First-principles data

VFe6Co in P4/mmm
functional: r2SCAN
interband imaginary permittivity ε″ at 3 eV: 19
interband imaginary permittivity ε″ at 5 eV: 6.7

CaLa5Bi6 in C2/m
functional: r2SCAN+rVV10
elastic constant C46: 17.4 GPa

Na4PbGe2Se6 in C2
functional: HSE06
calculated E_g (direct): 2.20 eV
bandgap calculated with spin–orbit coupling (SOC): 2.05 eV
calculated min. direct gap (incl. SOC): 2.08 eV

Ti5B6 in Cmmm
functional: r2SCAN
interband imaginary permittivity ε″ at 0.5 eV: 37
interband imaginary permittivity ε″ at 0.75 eV: 30
interband imaginary permittivity ε″ at 1 eV: 26
interband imaginary permittivity ε″ at 1.25 eV: 18
interband imaginary permittivity ε″ at 1.5 eV: 17
interband imaginary permittivity ε″ at 2 eV: 16